Simulation summary

Formula, Symmetry, System, Functional, Median photon energy hν for optical transitions [eV], Strain energy E_s [meV atom⁻¹], Mean in-plane stress σ_∥ (positive = tensile) [GPa]
BaZn2As2, P-3m1, -2% biaxial strain in the (0001) plane, GGA-PBEsol, 2.923, 7.994, -2.697